crystal  case  theory  remark  result
gaseous Mo(acac)3  name: tris(acetylacetonato)molybdenum  r²SCAN-D4//ωB97X-D3(BJ)  not checked against measurements  vertical ionization energy 6.08 eV; IE_ad 5.49 eV; anion VDE 0.98 eV
gaseous Ru(acac)2(cod)  name: bis(acetylacetonato)(1,5-cyclooctadiene)ruthenium  ωB97M-V//ωB97X-D3(BJ)  not checked against measurements  vertical ionization energy 6.86 eV; IE_ad 6.43 eV; electron affinity E(optimized neutral) − E(optimized anion) 0.78 eV; anion VDE 2.26 eV
gaseous Fe(C2Me2)(CO)4  name: (2-butyne)tetracarbonyliron  ωB97M-V//ωB97X-D3(BJ)  not checked against measurements; the double hybrid and the other functionals disagree  vertical ionization energy 7.68 eV; IE_ad 6.70 eV; electron affinity (adiabatic, anion in loosely held pieces) 1.05 eV
gaseous RuO2I  name: iododioxoruthenium  B2GP-PLYP-D3(BJ)//ωB97X-D3(BJ)  not checked against measurements; this method's vertical and adiabatic electronic energies are in an impossible order, so at least one is poor  vertical ionization energy 9.60 eV